HSE06 hybrid DFT predicts that SrMg2Sb2 [P-3m1] has a N_v*K* for holes (HSE06) of 1.4, a smallest principal hole effective mass (HSE06) of 0.42 m0, a HSE06-calculated hole mass m_h along the highest-mass direction of 0.44 m0, a min[E_VB1(k) − E_VB2(k)] for the top two valence bands near the VBM (HSE06) of 0.01 eV, an assured valence-band Fermi surface complexity factor N_v*K* from HSE06 of 1.4 and an assured hole DOS mass m_dh calculated with the HSE06 hybrid functional of 0.55 m0.
HSE06 hybrid DFT gives ZnBeGe2N4 [I-4] a N_v*K* for holes (HSE06) of 3.2, a smallest principal hole effective mass (HSE06) of 0.81 m0, a HSE06-calculated hole mass m_h along the highest-mass direction of 0.99 m0, a min[E_VB1(k) − E_VB2(k)] for the top two valence bands near the VBM (HSE06) of 0.01 eV, an assured valence-band Fermi surface complexity factor N_v*K* from HSE06 of 3.2 and an assured hole DOS mass m_dh calculated with the HSE06 hybrid functional of 1.89 m0.
HSE06 hybrid DFT predicts that CuCdGaS3 [Cm] has a N_v*K* for holes (HSE06) of 4.6, a smallest principal hole effective mass (HSE06) of 0.28 m0, a HSE06-calculated hole mass m_h along the highest-mass direction of 39.86 m0, a min[E_VB1(k) − E_VB2(k)] for the top two valence bands near the VBM (HSE06) of 0.25 eV, an assured valence-band Fermi surface complexity factor N_v*K* from HSE06 of 3.6 and an assured hole DOS mass m_dh calculated with the HSE06 hybrid functional of 1.47 m0.
HSE06 hybrid DFT gives orthorhombic BeSiN2 [Pna2_1] a N_v*K* for holes (HSE06) of 1.6, a smallest principal hole effective mass (HSE06) of 0.90 m0, a HSE06-calculated hole mass m_h along the highest-mass direction of 2.53 m0, a min[E_VB1(k) − E_VB2(k)] for the top two valence bands near the VBM (HSE06) of 0.01 eV, an assured valence-band Fermi surface complexity factor N_v*K* from HSE06 of 1.6 and an assured hole DOS mass m_dh calculated with the HSE06 hybrid functional of 2.14 m0.
HSE06 hybrid DFT gives CuAu-type InGaP2 a N_v*K* for holes (HSE06) of 1.1, a smallest principal hole effective mass (HSE06) of 0.43 m0, a HSE06-calculated hole mass m_h along the highest-mass direction of 0.55 m0, a min[E_VB1(k) − E_VB2(k)] for the top two valence bands near the VBM (HSE06) of 0.05 eV, an assured valence-band Fermi surface complexity factor N_v*K* from HSE06 of 1.1 and an assured hole DOS mass m_dh calculated with the HSE06 hybrid functional of 0.51 m0.
HSE06 hybrid DFT predicts that Zn3BeSe4 [I-42m] has a N_v*K* for holes (HSE06) of 1.1, a smallest principal hole effective mass (HSE06) of 0.67 m0, a HSE06-calculated hole mass m_h along the highest-mass direction of 0.68 m0, a min[E_VB1(k) − E_VB2(k)] for the top two valence bands near the VBM (HSE06) of 0.03 eV, an assured valence-band Fermi surface complexity factor N_v*K* from HSE06 of 1.1 and an assured hole DOS mass m_dh calculated with the HSE06 hybrid functional of 0.73 m0.
HSE06 hybrid DFT gives SrS2 [I4/mcm] a N_v*K* for holes (HSE06) of 1.4, a smallest principal hole effective mass (HSE06) of 0.38 m0, a HSE06-calculated hole mass m_h along the highest-mass direction of 2.30 m0, a min[E_VB1(k) − E_VB2(k)] for the top two valence bands near the VBM (HSE06) of 1.19 eV, an assured valence-band Fermi surface complexity factor N_v*K* from HSE06 of 1.4 and an assured hole DOS mass m_dh calculated with the HSE06 hybrid functional of 0.67 m0.
HSE06 hybrid DFT gives Ag2HgSnSe2S2 [C2] a N_v*K* for holes (HSE06) of 0.9, a smallest principal hole effective mass (HSE06) of 0.81 m0, a HSE06-calculated hole mass m_h along the highest-mass direction of 0.89 m0, a min[E_VB1(k) − E_VB2(k)] for the top two valence bands near the VBM (HSE06) of 0.05 eV, an assured valence-band Fermi surface complexity factor N_v*K* from HSE06 of 0.9 and an assured hole DOS mass m_dh calculated with the HSE06 hybrid functional of 0.81 m0.
HSE06 hybrid DFT gives Cu2CdGeTe3Se [Cm] a N_v*K* for holes (HSE06) of 1.1, a smallest principal hole effective mass (HSE06) of 0.24 m0, a HSE06-calculated hole mass m_h along the highest-mass direction of 0.82 m0, a min[E_VB1(k) − E_VB2(k)] for the top two valence bands near the VBM (HSE06) of 0.07 eV, an assured valence-band Fermi surface complexity factor N_v*K* from HSE06 of 1.1 and an assured hole DOS mass m_dh calculated with the HSE06 hybrid functional of 0.44 m0.
HSE06 hybrid DFT gives Cu2ZnSiS4 [Pc] a N_v*K* for holes (HSE06) of 1.3, a smallest principal hole effective mass (HSE06) of 1.19 m0, a HSE06-calculated hole mass m_h along the highest-mass direction of 1.82 m0, a min[E_VB1(k) − E_VB2(k)] for the top two valence bands near the VBM (HSE06) of 0.02 eV, an assured valence-band Fermi surface complexity factor N_v*K* from HSE06 of 1.2 and an assured hole DOS mass m_dh calculated with the HSE06 hybrid functional of 1.39 m0.
HSE06 hybrid DFT predicts that SrGa2Te4 [Cccm] has a N_v*K* for holes (HSE06) of 1.7, a smallest principal hole effective mass (HSE06) of 0.20 m0, a HSE06-calculated hole mass m_h along the highest-mass direction of 1.55 m0, a min[E_VB1(k) − E_VB2(k)] for the top two valence bands near the VBM (HSE06) of 0.00 eV, an assured valence-band Fermi surface complexity factor N_v*K* from HSE06 of 1.7 and an assured hole DOS mass m_dh calculated with the HSE06 hybrid functional of 0.65 m0.
HSE06 hybrid DFT gives InGaS3 [P6_1] a N_v*K* for holes (HSE06) of 2.5, a smallest principal hole effective mass (HSE06) of 1.80 m0, a HSE06-calculated hole mass m_h along the highest-mass direction of 4.62 m0, a min[E_VB1(k) − E_VB2(k)] for the top two valence bands near the VBM (HSE06) of 0.01 eV, an assured valence-band Fermi surface complexity factor N_v*K* from HSE06 of 2.4 and an assured hole DOS mass m_dh calculated with the HSE06 hybrid functional of 4.88 m0.
HSE06 hybrid DFT gives Tl2HgSnSe4 [I-42m] a N_v*K* for holes (HSE06) of 1.3, a smallest principal hole effective mass (HSE06) of 0.45 m0, a HSE06-calculated hole mass m_h along the highest-mass direction of 1.77 m0, a min[E_VB1(k) − E_VB2(k)] for the top two valence bands near the VBM (HSE06) of 0.73 eV, an assured valence-band Fermi surface complexity factor N_v*K* from HSE06 of 1.3 and an assured hole DOS mass m_dh calculated with the HSE06 hybrid functional of 0.70 m0.
HSE06 hybrid DFT predicts that Mg2HgZnSe4 [I-42m] has a N_v*K* for holes (HSE06) of 1.2, a smallest principal hole effective mass (HSE06) of 0.88 m0, a HSE06-calculated hole mass m_h along the highest-mass direction of 1.04 m0, a min[E_VB1(k) − E_VB2(k)] for the top two valence bands near the VBM (HSE06) of 0.03 eV, an assured valence-band Fermi surface complexity factor N_v*K* from HSE06 of 1.2 and an assured hole DOS mass m_dh calculated with the HSE06 hybrid functional of 1.06 m0.
HSE06 hybrid DFT predicts that Hg2GeSiP4 [I-4] has a N_v*K* for holes (HSE06) of 1.1, a smallest principal hole effective mass (HSE06) of 0.23 m0, a HSE06-calculated hole mass m_h along the highest-mass direction of 0.48 m0, a min[E_VB1(k) − E_VB2(k)] for the top two valence bands near the VBM (HSE06) of 0.18 eV, an assured valence-band Fermi surface complexity factor N_v*K* from HSE06 of 1.1 and an assured hole DOS mass m_dh calculated with the HSE06 hybrid functional of 0.38 m0.
HSE06 hybrid DFT gives monoclinic Cu2GeS3 [Cc] a N_v*K* for holes (HSE06) of 2.7, a smallest principal hole effective mass (HSE06) of 0.25 m0, a HSE06-calculated hole mass m_h along the highest-mass direction of 2.63 m0, a min[E_VB1(k) − E_VB2(k)] for the top two valence bands near the VBM (HSE06) of 0.03 eV, an assured valence-band Fermi surface complexity factor N_v*K* from HSE06 of 2.7 and an assured hole DOS mass m_dh calculated with the HSE06 hybrid functional of 1.19 m0.
HSE06 hybrid DFT predicts that ZnBe2Te3 [Imm2] has a N_v*K* for holes (HSE06) of 1.1, a smallest principal hole effective mass (HSE06) of 0.28 m0, a HSE06-calculated hole mass m_h along the highest-mass direction of 0.68 m0, a min[E_VB1(k) − E_VB2(k)] for the top two valence bands near the VBM (HSE06) of 0.02 eV, an assured valence-band Fermi surface complexity factor N_v*K* from HSE06 of 1.1 and an assured hole DOS mass m_dh calculated with the HSE06 hybrid functional of 0.43 m0.
HSE06 hybrid DFT predicts that LuAgSe2 [P2_12_12_1] has a N_v*K* for holes (HSE06) of 1.0, a smallest principal hole effective mass (HSE06) of 0.42 m0, a HSE06-calculated hole mass m_h along the highest-mass direction of 0.87 m0, a min[E_VB1(k) − E_VB2(k)] for the top two valence bands near the VBM (HSE06) of 0.14 eV, an assured valence-band Fermi surface complexity factor N_v*K* from HSE06 of 1.0 and an assured hole DOS mass m_dh calculated with the HSE06 hybrid functional of 0.58 m0.
HSE06 hybrid DFT gives SnGe7Te8 [R3m] a N_v*K* for holes (HSE06) of 2.2, a smallest principal hole effective mass (HSE06) of 0.18 m0, a HSE06-calculated hole mass m_h along the highest-mass direction of 0.20 m0, a min[E_VB1(k) − E_VB2(k)] for the top two valence bands near the VBM (HSE06) of 0.20 eV, an assured valence-band Fermi surface complexity factor N_v*K* from HSE06 of 0.9 and an assured hole DOS mass m_dh calculated with the HSE06 hybrid functional of 0.15 m0.
HSE06 hybrid DFT gives Be2SnGeP4 [I-4] a N_v*K* for holes (HSE06) of 1.3, a smallest principal hole effective mass (HSE06) of 0.38 m0, a HSE06-calculated hole mass m_h along the highest-mass direction of 0.42 m0, a min[E_VB1(k) − E_VB2(k)] for the top two valence bands near the VBM (HSE06) of 0.06 eV, an assured valence-band Fermi surface complexity factor N_v*K* from HSE06 of 1.3 and an assured hole DOS mass m_dh calculated with the HSE06 hybrid functional of 0.46 m0.
HSE06 hybrid DFT predicts that spinel Y2CdSe4 has a N_v*K* for holes (HSE06) of 1.8, a smallest principal hole effective mass (HSE06) of 0.77 m0, a HSE06-calculated hole mass m_h along the highest-mass direction of 0.77 m0, a min[E_VB1(k) − E_VB2(k)] for the top two valence bands near the VBM (HSE06) of 0.00 eV, an assured valence-band Fermi surface complexity factor N_v*K* from HSE06 of 1.8 and an assured hole DOS mass m_dh calculated with the HSE06 hybrid functional of 1.15 m0.
HSE06 hybrid DFT gives CuMg2InSe4 [Cm] a N_v*K* for holes (HSE06) of 2.7, a smallest principal hole effective mass (HSE06) of 0.31 m0, a HSE06-calculated hole mass m_h along the highest-mass direction of 14.59 m0, a min[E_VB1(k) − E_VB2(k)] for the top two valence bands near the VBM (HSE06) of 0.06 eV, an assured valence-band Fermi surface complexity factor N_v*K* from HSE06 of 2.3 and an assured hole DOS mass m_dh calculated with the HSE06 hybrid functional of 1.33 m0.
HSE06 hybrid DFT gives stannite Cu2HgSiTe4 [I-42m] a N_v*K* for holes (HSE06) of 1.9, a smallest principal hole effective mass (HSE06) of 0.37 m0, a HSE06-calculated hole mass m_h along the highest-mass direction of 0.42 m0, a min[E_VB1(k) − E_VB2(k)] for the top two valence bands near the VBM (HSE06) of 0.00 eV, an assured valence-band Fermi surface complexity factor N_v*K* from HSE06 of 1.9 and an assured hole DOS mass m_dh calculated with the HSE06 hybrid functional of 0.60 m0.
HSE06 hybrid DFT gives Cd4Te3S [Pmm2] a N_v*K* for holes (HSE06) of 1.1, a smallest principal hole effective mass (HSE06) of 0.19 m0, a HSE06-calculated hole mass m_h along the highest-mass direction of 1.49 m0, a min[E_VB1(k) − E_VB2(k)] for the top two valence bands near the VBM (HSE06) of 0.11 eV, an assured valence-band Fermi surface complexity factor N_v*K* from HSE06 of 1.1 and an assured hole DOS mass m_dh calculated with the HSE06 hybrid functional of 0.44 m0.